Within rev-vdW-DF2, Cu3AgMo2Te8 (F222) is found to have a formation energy of 0.0 eV per atom.
Within HSE06, the (11-20) face of Ta$_{2}$RuNiSi$_{2}$ (R3m) (film 4.1 angstroms in thickness) is found to have an ionization potential of 4.4 eV.
Within HSE06, aluminum incorporated on the gallium sublattice (AlGa) in Mg$_{3}$Ga (Pmmn) (1 of 8 replaced) is found to have a substitution energy of 0.3 eV.
The (001) surface of Sc2MoO6 (P42/mnm) (4.6 Å film) was studied in HSE06, where its ionization potential equals 5.3 eV.
Within PBEsol, a (110) film of FeCo$_{5}$Al$_{4}$ (approximately 8 Å thick, with Ga on the outermost Al sites) is found to have a net magnetic moment of 0.5 μB per atom.
The (110) face of Mg$_{4}$ZnGa (P4/mmm) (film 11.5 angstroms in thickness) was studied in HSE06, where its calculated band gap equals 0.0 eV.
The (0001) face of Ti$_{6}$Ta$_{2}$Mo (P-3) (film 5.6 angstroms in thickness) was studied in PBEsol, where its calculated band gap equals 0.0 eV.
Gallium incorporated on the germanium sublattice (GaGe) (8-fold site) in Sr$_{5}$Ge$_{3}$ (I4/mcm) (1 of 12 replaced) was studied in PBEsol (remark: doubtful: it relaxed to a cell whose proportions differ from the given one's by over 8%), where its substitution energy equals 0.9 eV.
Within PET-OMAD-S (machine-learned potential), neutral tellurium on the selenium site (TeSe) in W$_{3}$MoSe$_{2}$Te$_{6}$ (P-6m2) (36-atom supercell, elemental reference states) (remark: doubtful: it includes the strain energy of another functional's geometry) is found to have a formation energy of 0.6 eV.
Phosphorus incorporated on the nitrogen sublattice (PN) (site 3 of 4) in Y$_{6}$ScInN$_{8}$ (P2/m) (1 of 16 replaced) was studied in LDA, where its calculated widest gap near the Fermi level equals 0.407 eV and its calculated gap between filled and empty levels equals 0.407 eV.
Within optB86b-vdW, neutral interstitial carbon (C$_\text{i}$) in Hf$_{2}$CN (R3m) (28 atoms per supercell) is found to have a density of states within about 0.4 eV of the Fermi level of 0.298 states/eV per atom.
The (11-20) face of NiB$_{4}$ (R-3m) (film 8.7 angstroms in thickness) was studied in PET-OMat-S (machine-learned potential), where its surface energy equals 2.0 J/m².
Sc$_{2}$IrCu (Fm-3m) was studied in EV93, where its density of states within about 0.4 eV of the Fermi level equals 0.595 states/eV per atom.
Within vdW-DF3-opt1, hafnium incorporated on the tantalum sublattice (HfTa) in TaNbCo$_{3}$Cu (R3m) (1 of 4 replaced) is found to have a density of states within about 0.4 eV of the Fermi level of 1.326 states/eV per atom.
Within LDA, copper incorporated on the gold sublattice (CuAu) in Au$_{3}$Ag$_{3}$Al$_{2}$ (P-62m) (1 of 9 replaced) is found to have a density of states within about 0.4 eV of the Fermi level of 0.213 states/eV per atom.
Neutral copper on the aluminum site (CuAl) in CuAlGe (F-43m) (24 atoms per supercell) was studied in r2SCAN, where its mean outward shift of the defect site's first shell of neighbours equals 0.012 Å and its largest shift of a host atom equals 0.040 Å.
Within BEEF-vdW, the (110) face of VRuIrGa (F-43m) (film 8.5 angstroms in thickness) is found to have a density of states within about 0.2 eV of the Fermi level of 0.679 states/eV per atom, a spin polarisation near the Fermi level of 14.15 % and a largest spin moment on one atom of 0.241 μB.
The (001) face of cubic NaO$_{3}$Cl (film 9.9 angstroms in thickness) was studied in HISS, where its ionization potential equals 8.4 eV.
The (10-10) face of Pd$_{6}$Ge$_{2}$S (P-62m) (film 6.0 angstroms in thickness) was studied in PBEsol, where its surface energy equals 1.5 J/m².
Within vdW-DF-cx, selenium incorporated on the vanadium sublattice (Se$_\text{V}$) in lutetium vanadate (C2/c) (1 of 4 replaced) is found to have a calculated gap between filled and empty levels of 0.379 eV.
The (110) surface of Mg2AuAg (Fm-3m) (9.2 Å film) was studied in PBEsol, where its surface energy equals 1.0 J/m².
Within SevenNet-0 (machine-learned potential), SrPbSe$_{2}$ (R-3m) is found to have an elastic constant C44 of 29.37 GPa, a Poisson's ratio (Hill average) of 0.287, a longitudinal speed of sound in a polycrystal of 3.341 km/s, a transverse speed of sound in a polycrystal of 1.826 km/s and an elastic Debye temperature of 193.3 K.
Y2Fe3RuAs2P2 (C2) was studied in HISS+SOC, where its volume equals 15 Å³ per atom.
The (001) face of Sn$_{2}$HgBi$_{2}$ (P-1) (film 5.7 angstroms in thickness) was studied in PBEsol (remark: doubtful), where its density of states within about 0.2 eV of the Fermi level equals 0.708 states/eV per atom.